{"compound": "MnBaH9", "space_group": "P63/mmc, no. 194", "method": "HSE06", "calculated smallest direct gap [eV]": 4.57, "calculated fundamental gap including spin–orbit effects [eV]": 4.32}
{"compound": "SnP4O11", "space_group": "P21/c, no. 14", "method": "r2SCAN", "nearest-neighbour bond length d(P–O) [angstrom]": 1.46, "nearest-neighbour bond length d(Sn–O) [angstrom]": 2.29}